DFT results

Compound, System, Theory, Remark, Result
zinc blende ZnS, "As hopping between interstitial positions, path: the lowest for long-range travel, charge -1", r²SCAN, a rival form or path lies close; not checked against measurements, "energy barrier to migration with the cell volume changed hydrostatically by -1.5% 0.551 eV; energy barrier to migration with the cell volume changed hydrostatically by +1.5% 0.600 eV; Em at -2% biaxial (001) in-plane strain, most favourable orientation 0.479 eV; Em at +2% biaxial (001) in-plane strain, most favourable orientation 0.480 eV; Em under [110] uniaxial stress at -1% strain (most favourable orientation) 0.527 eV; Em under [110] uniaxial stress at +1% strain (most favourable orientation) 0.552 eV"
Bi substituted at the Ta position in non-crystalline Ru50Ta50, mean over sites, PBEsol on r2SCAN geometries, the same calculation in r2SCAN missed its lab check; a learned potential made the glass; only 2 sites gave a value; sites were chosen for an easy hop of the host's atom, "vacancy-mechanism activation energy referenced to Ta self-diffusion, ΔEm − Eb with Eb positive for attraction -1.00 eV"